{"compound": "Ti7HfN8O4", "space_group": "Imm2", "method": "HSE06", "volume per atom [Å³/atom]": 14.3}
{"compound": "Hg3Sn2Se2Te3", "space_group": "C2/m", "method": "LDA", "remark": "doubtful: it includes the strain energy of another functional's geometry", "formation energy [eV per atom]": -0.26}
{"compound": "BiSb3Se6", "space_group": "C2/c", "method": "r²SCAN", "mean density of states in a window of roughly ±0.4 eV centred on E_F [states/eV per atom]": 0.393}
{"compound": "LiBGeS4", "space_group": "I-4", "system": "ordering with I-4 symmetry, 78% of pairs unlike", "method": "r2SCANh", "theoretical E_g [eV]": 2.51}